formula, symmetry, theory, net magnetization [μB per atom]
AsBiCs2InRb, Ima2, r2SCAN+rVV10, 0.00